Computed values

crystal; system; method; remark; result
hydroxyl-covered (0001) face of alpha-Al2O3 bearing 15.3 bridged OH groups per square nanometre; Al atom (bonded to 4 Cl) of intact adsorbed Al2Cl6, 0.73 nm⁻² coverage; r²SCAN ΔSCF on r²SCAN+rVV10 geometries; "its lab check passed, but had no case like this; partly dissociated, with a bond stretched by over 18%"; "EB(Al 2p3/2) − EB(substrate Al 2p3/2) 1.23 eV; initial-state contribution to the Al 2p3/2 core-level shift relative to the substrate peak 1.18 eV; ΔBE_final(Al 2p3/2) vs. substrate peak 0.05 eV"
AlN(0001) surface with three F atoms per four surface Al atoms; "surface Al atom (bonded to F and 3 N; 1.7 Å below the adsorbate-free surface's top heavy atom) beside intact adsorbed HNMe2, 1.00 nm⁻² coverage"; r²SCAN ΔSCF on r²SCAN+rVV10 geometries; "its lab check passed, but had no case like this; the slab has an unscreened polarization field; the slab's own field lowers the top's lines by roughly 0.55 eV against the substrate's; a bond of the surface opens"; "EB(Al 2p3/2) − EB(substrate Al 2p3/2) -0.27 eV; initial-state contribution to the Al 2p3/2 core-level shift relative to the substrate peak -0.68 eV"